According to RPBE, Pb4S3Se [P2/c] has a computed energy gap of 0.52 eV.
According to r2SCAN, ZnInAlO4 [Imma] (+1.12% shear strain between [100] and [001]) has an average electron effective mass of 0.28 m₀.